First-principles data

Formula	Symmetry	Functional	Remark	Result
Mn2Ta2CSi2	I4/mmm, tetragonal	HSEsol	doubtful	G_Hill 135.8 GPa; VRH-averaged elastic modulus E 339.9 GPa; C11 480.3 GPa; C12 132.7 GPa; C13 79.48 GPa; C33 510.5 GPa
Co2AgSb4	R-3m, rhombohedral	PET-OMat-S (machine-learned potential)	-	G_Hill 28.13 GPa; VRH-averaged elastic modulus E 76.09 GPa; C11 124.2 GPa; C12 68.82 GPa; C13 67.37 GPa; C33 118.2 GPa
CaBiS2Br	C2/m	MACE-MPA-0 (machine-learned potential)	-	G_Hill 16.13 GPa; VRH-averaged elastic modulus E 40.85 GPa; Poisson's ratio (Voigt–Reuss–Hill average) 0.266; longitudinal wave speed cL in a polycrystal 3.308 km/s; vt (polycrystal) 1.867 km/s; Debye temperature from elastic constants 203.1 K
YRu2GeSi	I4mm	SevenNet-0 (machine-learned potential)	-	G_Hill 42.39 GPa; VRH-averaged elastic modulus E 115.5 GPa; C11 209.4 GPa; C12 109.2 GPa; C13 106.8 GPa; C33 197.7 GPa
InGeSb	R3m, rhombohedral	PET-OMAD-S (machine-learned potential)	-	G_Hill 17.93 GPa; VRH-averaged elastic modulus E 46.87 GPa; C11 61.51 GPa; C12 29.68 GPa; C13 30.69 GPa; C33 59.53 GPa
Sc4As3S	Cmmm, orthorhombic	SevenNet-l3i5 (machine-learned potential)	-	G_Hill 38.48 GPa; VRH-averaged elastic modulus E 99.58 GPa; Poisson's ratio (Voigt–Reuss–Hill average) 0.294; longitudinal wave speed cL in a polycrystal 5.420 km/s; vt (polycrystal) 2.929 km/s; Debye temperature from elastic constants 357.3 K
Pt3AgAu	P1	EAM (force field)	-	G_Hill 45.81 GPa; VRH-averaged elastic modulus E 127.9 GPa; frequency of the highest optical mode at Γ in the computed cell 184.9 cm-1; relative energy vs. Cm ordering 0.104 meV per atom; Poisson's ratio (Voigt–Reuss–Hill average) 0.396; longitudinal wave speed cL in a polycrystal 3.740 km/s
Mg3Sn2S2Te3	R3m, rhombohedral	PET-OMat-S (machine-learned potential)	-	G_Hill 18.49 GPa; VRH-averaged elastic modulus E 49.07 GPa; C11 69.30 GPa; C12 39.52 GPa; C13 32.51 GPa; C33 78.29 GPa
GaAl3P3Bi	R3m, rhombohedral	MACE-MPA-0 (machine-learned potential)	-	G_Hill 31.27 GPa; VRH-averaged elastic modulus E 82.34 GPa; C11 119.0 GPa; C12 51.53 GPa; C13 50.43 GPa; C33 132.3 GPa
KIrS2	P63/mmc, hexagonal	PET-OMat-S (machine-learned potential)	-	G_Hill 33.06 GPa; VRH-averaged elastic modulus E 84.95 GPa; C11 147.6 GPa; C12 56.26 GPa; C13 43.26 GPa; C33 65.98 GPa
InAl4P2As3	Imm2, orthorhombic	PET-MAD-S 1.6 (machine-learned potential)	-	G_Hill 39.41 GPa; VRH-averaged elastic modulus E 99.16 GPa; Poisson's ratio (Voigt–Reuss–Hill average) 0.258; HV (empirical estimate) 5.951 GPa; longitudinal wave speed cL in a polycrystal 5.716 km/s; vt (polycrystal) 3.264 km/s
Co6Ge5Al	Cmmm, orthorhombic	MACE-MPA-0 (machine-learned potential)	-	G_Hill 43.66 GPa; VRH-averaged elastic modulus E 121.7 GPa; Poisson's ratio (Voigt–Reuss–Hill average) 0.394; longitudinal wave speed cL in a polycrystal 5.346 km/s; vt (polycrystal) 2.240 km/s; Debye temperature from elastic constants 331.1 K